Q: What does DFT (r2SCAN) give for AgMg2InS4 (#121)?
A: The rms displacement along one axis at 298 K (Ag) is 0.165 Å, the rms displacement along one axis at 298 K (Mg) is 0.119 Å, the rms displacement along one axis at 298 K (In) is 0.112 Å and the rms displacement along one axis at 298 K (S) is 0.114 Å.

Q: What does DFT (r2SCAN) give for LuCu2O4 (#88)?
A: The rms displacement along one axis at 298 K (Lu) is 0.062 Å, the rms displacement along one axis at 298 K (Cu) is 0.064 Å and the rms displacement along one axis at 298 K (O) is 0.073 Å.

Q: What does r2SCAN+rVV10 give for AlGeSe3 (P-31m)?
A: The rms displacement along one axis at 298 K (Al) is 0.111 Å, the rms displacement along one axis at 298 K (Ge) is 0.101 Å and the rms displacement along one axis at 298 K (Se) is 0.103 Å.

Q: What does DFT (r2SCAN) give for Mn2CoGa (#44)?
A: The rms displacement along one axis at 298 K (Mn) is 0.073 Å, the rms displacement along one axis at 298 K (Co) is 0.072 Å and the rms displacement along one axis at 298 K (Ga) is 0.077 Å.

Q: What does DFT (r2SCAN) give for cubic perovskite LiBaF3?
A: The rms displacement along one axis at 298 K (Li) is 0.107 Å, the rms displacement along one axis at 298 K (Ba) is 0.084 Å and the rms displacement along one axis at 298 K (F) is 0.104 Å.

Q: What does r2SCAN+rVV10 give for CsRb2Bi (#225)?
A: The rms displacement along one axis at 298 K (Cs) is 0.272 Å, the rms displacement along one axis at 298 K (Rb) is 0.200 Å and the rms displacement along one axis at 298 K (Bi) is 0.166 Å.

Task: estimate the r2SCAN+rVV10 result for RbTbZnTe3 (#63).
Answer: rms displacement along one axis at 298 K (Rb) 0.165 Å, rms displacement along one axis at 298 K (Tb) 0.117 Å, rms displacement along one axis at 298 K (Zn) 0.132 Å and rms displacement along one axis at 298 K (Te) 0.117 Å

Q: What does DFT (r2SCAN) give for ZnPtO3 (#148)?
A: The rms displacement along one axis at 298 K (Zn) is 0.084 Å, the rms displacement along one axis at 298 K (Pt) is 0.060 Å and the rms displacement along one axis at 298 K (O) is 0.079 Å.

Task: estimate the DFT (r2SCAN) result for BiNiSe (#198).
Answer: rms displacement along one axis at 298 K (Bi) 0.083 Å, rms displacement along one axis at 298 K (Ni) 0.085 Å and rms displacement along one axis at 298 K (Se) 0.083 Å

Task: estimate the DFT (r2SCAN) result for UFe4Al8 (#139).
Answer: rms displacement along one axis at 298 K (U) 0.065 Å, rms displacement along one axis at 298 K (Fe) 0.065 Å and rms displacement along one axis at 298 K (Al) 0.075 Å

Task: estimate the r2SCAN+U result for Gd5V2O12 (#5).
Answer: rms displacement along one axis at 298 K (Gd) 0.064 Å, rms displacement along one axis at 298 K (V) 0.066 Å and rms displacement along one axis at 298 K (O) 0.077 Å

Task: estimate the r2SCAN+U result for MnF4 (#88).
Answer: rms displacement along one axis at 298 K (Mn) 0.091 Å and rms displacement along one axis at 298 K (F) 0.122 Å

Task: estimate the DFT (r2SCAN) result for YInO3 (#185).
Answer: rms displacement along one axis at 298 K (Y) 0.065 Å, rms displacement along one axis at 298 K (In) 0.065 Å and rms displacement along one axis at 298 K (O) 0.077 Å

Q: What does r2SCAN+U give for Sr2MnTiO6 (#123)?
A: The rms displacement along one axis at 298 K (Sr) is 0.074 Å, the rms displacement along one axis at 298 K (Mn) is 0.051 Å, the rms displacement along one axis at 298 K (Ti) is 0.057 Å and the rms displacement along one axis at 298 K (O) is 0.084 Å.

Q: What does DFT (r2SCAN) give for NdAg2In (Fm-3m)?
A: The rms displacement along one axis at 298 K (Nd) is 0.112 Å, the rms displacement along one axis at 298 K (Ag) is 0.143 Å and the rms displacement along one axis at 298 K (In) is 0.102 Å.

Task: estimate the r2SCAN+rVV10 result for SrInAs (Pnma).
Answer: rms displacement along one axis at 298 K (Sr) 0.111 Å, rms displacement along one axis at 298 K (In) 0.111 Å and rms displacement along one axis at 298 K (As) 0.110 Å